DFT results

Within TM, Au2In2Bi (P3m1) is found to have a density of states within about 0.4 eV of the Fermi level of 0.427 states/eV per atom. Within PET-OMat-S (machine-learned potential), Nb2Ru4TiAl (P4/mmm) (1 + 1 superlattice) is found to have a formation energy of -0.52 eV per atom. InBiSe2 (R-3m) was studied in PBEsol, where its volume equals 27.3 Å³ per atom. B27 TiSi was studied in LDA, where its calculated band gap equals 0.00 eV. Experimentally, it has a band gap of 0 eV (metallic, no gap). Within PBEsol, ordered Ta0.5Nb0.5Co2 (Pmma) (2 + 2 superlattice) is found to have a mean distance from Nb to its 16 nearest neighbours of 2.783 Å. Within r2SCAN, Zr2CuP2 (P63/mmc) is found to have a formation energy of -1.16 eV per atom. Hf2TaNbSi2 (Pma2) (2 + 2 superlattice) was studied in PBEsol, where its volume equals 16.9 Å³ per atom. Within HSEsol, ordered Ag2In0.5Ga0.5 (Amm2) (1 + 1 superlattice) is found to have a calculated band gap of 0.00 eV.